Computed values

According to PBE0-D3(BJ)//ωB97X-D3(BJ), gaseous CF3CH=CF2 (name: 1,1,3,3,3-pentafluoropropene) (remark: this method's mean absolute error is over its lab check's limit) has an EA_ad of 0.08 eV.

At the r2SCAN+rVV10//rev-vdW-DF2 level, the elementary step CCH$_{2}$CH$_{2}$CCCH$_{2}$CHC* + * → CH$_{2}$CCCH$_{2}$CHC* + CH$_{2}$C* on Ir(211) (remark: the same calculation in rev-vdW-DF2 missed its lab check) shows an activation energy (E$_{a}$) relative to the adsorbed reactant state of 1.87 eV.

According to optB86b-vdW, the WSe$_{2}$ (bottom)/H-MoSTe (top) bilayer with AbA BaB stacking and Te-Mo-S planes in ascending order (stacking sequence read from the bottom up, capital letters denote anions, lattice-matched by strain) (remark: not checked against measurements) has a VBM energy with the top-side vacuum level set to zero of -6.118 eV and a vacuum-aligned CBM (top-side vacuum reference) of -5.194 eV.

According to transition-state theory on rev-vdW-DF2//r2SCAN+rVV10, the reaction SbH3(g) → SbH2* + H* (dissociative adsorption) at neighbouring atoms of two dimers in one row (bare Ge and bare Ge) on clean Ge(001)-2×1 (2.56 nm² cell) (remark: r2SCAN+rVV10 missed its lab check on barriers; a barrierless path may exist) has a log10 r (r in s⁻¹ per free site), from the gas phase at 1 Torr and 300 °C of 4.3, a log10 r (r in s⁻¹ per free site), from the gas phase at 1 Torr and 400 °C of 4.0, a log10 r (r in s⁻¹ per free site), from the gas phase at 1 Torr and 500 °C of 3.8, a log10 k (s⁻¹) for barrier crossing from the adsorbed state, 300 °C of 9.7, a log10 k (s⁻¹) for barrier crossing from the adsorbed state, 400 °C of 10.1 and a log10 k (s⁻¹) for barrier crossing from the adsorbed state, 500 °C of 10.3.